Calculated properties

* NbCo2Cu (Fm-3m), -1.5% biaxial strain in the (001) plane: mBEEF near-Fermi-level density of states (DOS, window half-width ≈ 0.2 eV) 0.321 states/eV per atom, mean Fermi velocity ⟨v_F⟩ 3.436 10⁵ m/s, total energy per atom referenced to zero strain 1.744 meV atom⁻¹, mean in-plane normal stress in the tension-positive convention -1.210 GPa
* HfB (Cmcm), on the lattice of NbB: HSE06 near-Fermi-level density of states (DOS, window half-width ≈ 0.2 eV) 0.360 states/eV per atom, mean Fermi velocity ⟨v_F⟩ 5.887 10⁵ m/s
* LaZnSi (P4/nmm): optB88-vdW near-Fermi-level density of states (DOS, window half-width ≈ 0.2 eV) 0.931 states/eV per atom
* Mg-Pt compound Mg2Pt (C2/c, no. 15): r²SCAN+SOC near-Fermi-level density of states (DOS, window half-width ≈ 0.2 eV) 0.278 states/eV per atom
* lanthanum gold arsenide LaAuAs (P63/mmc, no. 194), using the LaPdAs cell parameters: PBEsol near-Fermi-level density of states (DOS, window half-width ≈ 0.2 eV) 0.875 states/eV per atom
* Ti2SnS3Se3 (P3m1, no. 156): optB88-vdW near-Fermi-level density of states (DOS, window half-width ≈ 0.2 eV) 0.185 states/eV per atom
* V-Pt compound V5Pt (Cmmm, no. 65), using the Ta5Pt cell parameters: r²SCAN (remark: doubtful) near-Fermi-level density of states (DOS, window half-width ≈ 0.2 eV) 1.188 states/eV per atom, spin polarisation near the Fermi level -53.86 %, highest spin magnetic moment among all atomic sites 2.144 μ_B
* VRuCuZn (F-43m): EV93 near-Fermi-level density of states (DOS, window half-width ≈ 0.2 eV) 0.922 states/eV per atom, mean Fermi velocity ⟨v_F⟩ 2.940 10⁵ m/s, spin polarisation near the Fermi level 19.06 %, highest spin magnetic moment among all atomic sites 0.836 μ_B
* PtAsS (Pmn21, no. 31): r²SCAN near-Fermi-level density of states (DOS, window half-width ≈ 0.2 eV) 0.563 states/eV per atom, Drude plasma energy ħω_p averaged over directions 4.044 eV, ρ × λ (directional average) 14.57 10⁻¹⁶ Ω m²
* Cr-Mn-Ga compound CrMn2Ga (Fm-3m, no. 225), +2.4% biaxial strain parallel to (001): r²SCAN (remark: doubtful: the run may have ended in a false, metastable or unconverged electronic or spin state) near-Fermi-level density of states (DOS, window half-width ≈ 0.2 eV) 0.889 states/eV per atom, mean Fermi velocity ⟨v_F⟩ 3.745 10⁵ m/s, spin polarisation near the Fermi level -40.25 %, highest spin magnetic moment among all atomic sites 3.929 μ_B, total energy per atom referenced to zero strain 0.027 meV atom⁻¹, mean in-plane normal stress in the tension-positive convention 0.040 GPa
* Y3Pt2CuAl3 (P-62m): HSE06 near-Fermi-level density of states (DOS, window half-width ≈ 0.2 eV) 0.477 states/eV per atom
* Ti3Ru2Ga (P4/mmm): LDA near-Fermi-level density of states (DOS, window half-width ≈ 0.2 eV) 0.606 states/eV per atom
* TiRh5 (Cmmm), +2% uniaxial strain along [001]: r²SCAN near-Fermi-level density of states (DOS, window half-width ≈ 0.2 eV) 1.032 states/eV per atom, total energy per atom referenced to zero strain 4.355 meV atom⁻¹, uniaxial stress (tension positive) 5.013 GPa
* W2Si3C5 (P3m1, no. 156): PBEsol near-Fermi-level density of states (DOS, window half-width ≈ 0.2 eV) 0.356 states/eV per atom, Voigt–Reuss–Hill shear modulus 119.8 GPa, Hill Young's modulus E_H 306.6 GPa, C11 431.0 GPa, C12 136.0 GPa, C13 114.5 GPa
* Rh (P63/mmc, no. 194): LDA near-Fermi-level density of states (DOS, window half-width ≈ 0.2 eV) 1.375 states/eV per atom, energy relative to fcc 21.49 meV atom⁻¹
* Mn-Rh-In compound Mn2RhIn (F-43m, no. 216): mBEEF (remark: not the ground state) near-Fermi-level density of states (DOS, window half-width ≈ 0.2 eV) 0.359 states/eV per atom, mean Fermi velocity ⟨v_F⟩ 5.984 10⁵ m/s, spin polarisation near the Fermi level 21.30 %, highest spin magnetic moment among all atomic sites 3.998 μ_B